formula	system	functional	remark	result
amorphous In-Ga-Zn oxide (In:Ga:Zn = 2:1:2)	O atom (bonded to 2 In and 1 Ga; to 2 In, 1 Ga and 1 Zn without the defect; 3.73 Å from the defect) at interstitial H (charge -1; as H on metal; nearest metals Zn at 1.8 Å, In at 1.8 Å, Zn at 3.0 Å, Ga at 3.0 Å and In at 3.0 Å)	LAK on r²SCAN geometries	such values missed their lab check; a learned potential made the glass; usually not the lowest form at this charge; includes a lasting rearrangement of the glass	quadrupole coupling C_Q of ¹⁷O -3.80 MHz
a-InGaZnO4 (low density, 5.53 g/cc)	O atom (bonded to 1 In and 2 Ga; 2.97 Å from the defect) at interstitial H (charge +1; as a hydroxyl; nearest metals In at 2.6 Å, Zn at 2.7 Å, In at 2.8 Å, Ga at 3.0 Å and In at 3.1 Å)	r2SCAN meta-GGA	such values missed their lab check; a learned potential made the glass	quadrupole coupling C_Q of ¹⁷O 5.96 MHz; field-gradient asymmetry η 0.47